Compound; Space group; Case; Theory; ΔE_C (RPBE) [eV]; CH3 adsorption energy (RPBE) [eV]; RPBE adsorption energy of C relative to that of CH3 [eV]
Sc2CoGe6; Amm2; (001) surface; RPBE; 2.73; 0.68; 2.05